SrPdIn$_2$Sn (I4mm, tetragonal), 119Sn Mössbauer effect | r²SCAN | tin isomer shift referenced to SnO$_2$ or CaSnO$_3$ 2.04 mm/s | quadrupolar splitting for Sn 0.29 mm/s | V$_{zz}$ at the Sn nucleus -3.48 ×10²¹ V/m² | asymmetry parameter of the electric field gradient at Sn 0.00
Sr$_8$Ga$_2$Sn (C2/m, monoclinic), 119Sn Mössbauer effect | r²SCAN | tin isomer shift referenced to SnO$_2$ or CaSnO$_3$ 1.98 mm/s | quadrupolar splitting for Sn -0.63 mm/s | V$_{zz}$ at the Sn nucleus 7.63 ×10²¹ V/m² | asymmetry parameter of the electric field gradient at Sn 0.03
Ca2Zn3Ga4Sn (P-4m2), 119Sn Mössbauer spectrum | r²SCAN | tin isomer shift referenced to SnO$_2$ or CaSnO$_3$ 1.89 mm/s | quadrupolar splitting for Sn 0.61 mm/s | V$_{zz}$ at the Sn nucleus -7.35 ×10²¹ V/m² | asymmetry parameter of the electric field gradient at Sn 0.00
CaHgSn (P6$_3$mc, hexagonal), 119Sn Mössbauer effect | r²SCAN | tin isomer shift referenced to SnO$_2$ or CaSnO$_3$ 1.95 mm/s | quadrupolar splitting for Sn -0.29 mm/s | V$_{zz}$ at the Sn nucleus 3.52 ×10²¹ V/m² | asymmetry parameter of the electric field gradient at Sn 0.00
CaSnGe (Cmcm, orthorhombic), 119Sn Mössbauer effect | r²SCAN | tin isomer shift referenced to SnO$_2$ or CaSnO$_3$ 2.54 mm/s | quadrupolar splitting for Sn 0.19 mm/s | V$_{zz}$ at the Sn nucleus -2.22 ×10²¹ V/m² | asymmetry parameter of the electric field gradient at Sn 0.56
BaSnOTe (Pnma, orthorhombic), 119Sn Mössbauer effect | r2SCAN+rVV10 | tin isomer shift referenced to SnO$_2$ or CaSnO$_3$ 2.97 mm/s | quadrupolar splitting for Sn 2.43 mm/s | V$_{zz}$ at the Sn nucleus -29.3 ×10²¹ V/m² | asymmetry parameter of the electric field gradient at Sn 0.04
Ca$_3$Au$_4$Zn$_2$Sn$_2$ (P-3m1, trigonal), 119Sn Mössbauer effect | r²SCAN | tin isomer shift referenced to SnO$_2$ or CaSnO$_3$ 2.10 mm/s | quadrupolar splitting for Sn -1.06 mm/s | V$_{zz}$ at the Sn nucleus 12.7 ×10²¹ V/m² | asymmetry parameter of the electric field gradient at Sn 0.00
Zr$_4$Sn$_2$CN (P-3m1, trigonal), 119Sn Mössbauer effect | r²SCAN | tin isomer shift referenced to SnO$_2$ or CaSnO$_3$ 2.04 mm/s | quadrupolar splitting for Sn 2.40 mm/s | V$_{zz}$ at the Sn nucleus -28.9 ×10²¹ V/m² | asymmetry parameter of the electric field gradient at Sn 0.00
In4SnBi4 (I4/m), 119Sn Mössbauer spectrum | r2SCAN+rVV10 | tin isomer shift referenced to SnO$_2$ or CaSnO$_3$ 2.99 mm/s | quadrupolar splitting for Sn 0.56 mm/s | V$_{zz}$ at the Sn nucleus -6.74 ×10²¹ V/m² | asymmetry parameter of the electric field gradient at Sn 0.00
Nb4ZnSnC2 (P-6m2), 119Sn Mössbauer spectrum | r²SCAN | tin isomer shift referenced to SnO$_2$ or CaSnO$_3$ 1.93 mm/s | quadrupolar splitting for Sn 2.14 mm/s | V$_{zz}$ at the Sn nucleus -25.9 ×10²¹ V/m² | asymmetry parameter of the electric field gradient at Sn 0.00
BiInSn$_2$Br$_8$ (P-1, triclinic), 119Sn Mössbauer effect | r2SCAN+rVV10 | tin isomer shift referenced to SnO$_2$ or CaSnO$_3$ 3.99 mm/s | quadrupolar splitting for Sn 0.70 mm/s | V$_{zz}$ at the Sn nucleus -8.39 ×10²¹ V/m² | asymmetry parameter of the electric field gradient at Sn 0.14
Y$_5$SnTe$_4$ (I4/m, tetragonal), 119Sn Mössbauer effect | r2SCAN+rVV10 | tin isomer shift referenced to SnO$_2$ or CaSnO$_3$ 1.82 mm/s | quadrupolar splitting for Sn -0.36 mm/s | V$_{zz}$ at the Sn nucleus 4.38 ×10²¹ V/m² | asymmetry parameter of the electric field gradient at Sn 0.00
Y$_2$Pd$_5$Sn$_2$ (P4/mmm, tetragonal), 119Sn Mössbauer effect | r²SCAN | tin isomer shift referenced to SnO$_2$ or CaSnO$_3$ 1.57 mm/s | quadrupolar splitting for Sn -0.81 mm/s | V$_{zz}$ at the Sn nucleus 9.73 ×10²¹ V/m² | asymmetry parameter of the electric field gradient at Sn 0.00
stannous hydrogen phosphate (SnHPO$_4$) (P2$_1$/c, monoclinic), 119Sn Mössbauer effect | r2SCAN+rVV10 | tin isomer shift referenced to SnO$_2$ or CaSnO$_3$ 3.75 mm/s | quadrupolar splitting for Sn 1.73 mm/s | V$_{zz}$ at the Sn nucleus -20.9 ×10²¹ V/m² | asymmetry parameter of the electric field gradient at Sn 0.09
Sc$_5$Co$_2$Sn (I4/mcm, tetragonal), 119Sn Mössbauer effect | r²SCAN | tin isomer shift referenced to SnO$_2$ or CaSnO$_3$ 1.77 mm/s
BaIn$_3$Sn (Imm2, orthorhombic), 119Sn Mössbauer effect | r²SCAN | tin isomer shift referenced to SnO$_2$ or CaSnO$_3$ 2.04 mm/s | quadrupolar splitting for Sn -0.17 mm/s | V$_{zz}$ at the Sn nucleus 1.96 ×10²¹ V/m² | asymmetry parameter of the electric field gradient at Sn 0.52
Cs$_2$SnIBr$_3$ (I4mm, tetragonal), 119Sn Mössbauer effect | r2SCAN+rVV10 | tin isomer shift referenced to SnO$_2$ or CaSnO$_3$ 4.04 mm/s | quadrupolar splitting for Sn 0.07 mm/s | V$_{zz}$ at the Sn nucleus -0.82 ×10²¹ V/m² | asymmetry parameter of the electric field gradient at Sn 0.00
Sc$_4$AuSnO (Cmcm, orthorhombic), 119Sn Mössbauer effect | r²SCAN | tin isomer shift referenced to SnO$_2$ or CaSnO$_3$ 1.77 mm/s | quadrupolar splitting for Sn 0.35 mm/s | V$_{zz}$ at the Sn nucleus -4.18 ×10²¹ V/m² | asymmetry parameter of the electric field gradient at Sn 0.15
BaPtSn$_2$ (Cmcm, orthorhombic), 119Sn Mössbauer effect | r²SCAN | tin isomer shift referenced to SnO$_2$ or CaSnO$_3$ 2.04 mm/s | quadrupolar splitting for Sn -0.59 mm/s | V$_{zz}$ at the Sn nucleus 7.01 ×10²¹ V/m² | asymmetry parameter of the electric field gradient at Sn 0.29
MgNiSn$_4$ (I4/mcm, tetragonal), 119Sn Mössbauer effect | r²SCAN | tin isomer shift referenced to SnO$_2$ or CaSnO$_3$ 2.47 mm/s | quadrupolar splitting for Sn 0.38 mm/s | V$_{zz}$ at the Sn nucleus -4.35 ×10²¹ V/m² | asymmetry parameter of the electric field gradient at Sn 0.59
Mn$_2$SnTe$_4$ (Pnma, orthorhombic), 119Sn Mössbauer effect | r2SCAN+rVV10 | tin isomer shift referenced to SnO$_2$ or CaSnO$_3$ 1.96 mm/s | quadrupolar splitting for Sn 0.07 mm/s | V$_{zz}$ at the Sn nucleus -0.78 ×10²¹ V/m² | asymmetry parameter of the electric field gradient at Sn 0.39
Ca$_2$Pt$_4$Al$_3$Sn (P-4m2, tetragonal), 119Sn Mössbauer effect | r²SCAN | tin isomer shift referenced to SnO$_2$ or CaSnO$_3$ 1.54 mm/s | quadrupolar splitting for Sn 0.27 mm/s | V$_{zz}$ at the Sn nucleus -3.26 ×10²¹ V/m² | asymmetry parameter of the electric field gradient at Sn 0.00
TlYSn$_2$Cl$_8$ (P-1, triclinic), 119Sn Mössbauer effect | r2SCAN+rVV10 | tin isomer shift referenced to SnO$_2$ or CaSnO$_3$ 3.95 mm/s | quadrupolar splitting for Sn 1.19 mm/s | V$_{zz}$ at the Sn nucleus -14.3 ×10²¹ V/m² | asymmetry parameter of the electric field gradient at Sn 0.18
MnGaSn (I4/mmm, tetragonal), 119Sn Mössbauer effect | r²SCAN | tin isomer shift referenced to SnO$_2$ or CaSnO$_3$ 2.10 mm/s | quadrupolar splitting for Sn 0.93 mm/s | V$_{zz}$ at the Sn nucleus -11.2 ×10²¹ V/m² | asymmetry parameter of the electric field gradient at Sn 0.00
ScPt$_6$Sn (P4/mmm, tetragonal), 119Sn Mössbauer effect | r²SCAN | tin isomer shift referenced to SnO$_2$ or CaSnO$_3$ 1.47 mm/s | quadrupolar splitting for Sn -0.13 mm/s | V$_{zz}$ at the Sn nucleus 1.55 ×10²¹ V/m² | asymmetry parameter of the electric field gradient at Sn 0.00
LaSn$_2$Ge (P4/mmm, tetragonal), 119Sn Mössbauer effect | r²SCAN | tin isomer shift referenced to SnO$_2$ or CaSnO$_3$ 2.45 mm/s | quadrupolar splitting for Sn -1.34 mm/s | V$_{zz}$ at the Sn nucleus 16.2 ×10²¹ V/m² | asymmetry parameter of the electric field gradient at Sn 0.03
TiRhPtSn (I-4m2, tetragonal), 119Sn Mössbauer effect | r²SCAN | tin isomer shift referenced to SnO$_2$ or CaSnO$_3$ 1.28 mm/s | quadrupolar splitting for Sn -0.67 mm/s | V$_{zz}$ at the Sn nucleus 8.06 ×10²¹ V/m² | asymmetry parameter of the electric field gradient at Sn 0.00
CrSnSe$_4$ (C2/m, monoclinic), 119Sn Mössbauer effect | r2SCAN+rVV10 | tin isomer shift referenced to SnO$_2$ or CaSnO$_3$ 1.56 mm/s | quadrupolar splitting for Sn 0.16 mm/s | V$_{zz}$ at the Sn nucleus -1.66 ×10²¹ V/m² | asymmetry parameter of the electric field gradient at Sn 0.92
BaPbSn (P3m1, trigonal), 119Sn Mössbauer effect | r²SCAN | tin isomer shift referenced to SnO$_2$ or CaSnO$_3$ 2.25 mm/s | quadrupolar splitting for Sn 0.64 mm/s | V$_{zz}$ at the Sn nucleus -7.66 ×10²¹ V/m² | asymmetry parameter of the electric field gradient at Sn 0.00
stannite-type copper cobalt tin sulphide, 119Sn Mössbauer effect | r²SCAN | tin isomer shift referenced to SnO$_2$ or CaSnO$_3$ 1.71 mm/s | quadrupolar splitting for Sn -0.14 mm/s | V$_{zz}$ at the Sn nucleus 1.71 ×10²¹ V/m² | asymmetry parameter of the electric field gradient at Sn 0.06
Sc$_3$Co$_2$IrSn$_3$ (P-62m, hexagonal), 119Sn Mössbauer effect | r²SCAN | tin isomer shift referenced to SnO$_2$ or CaSnO$_3$ 1.59 mm/s | quadrupolar splitting for Sn -1.00 mm/s | V$_{zz}$ at the Sn nucleus 11.7 ×10²¹ V/m²
ZnSnF$_4$ (C2/c, monoclinic), 119Sn Mössbauer effect | r²SCAN | tin isomer shift referenced to SnO$_2$ or CaSnO$_3$ 4.04 mm/s | quadrupolar splitting for Sn 1.64 mm/s | V$_{zz}$ at the Sn nucleus 17.2 ×10²¹ V/m² | asymmetry parameter of the electric field gradient at Sn 0.98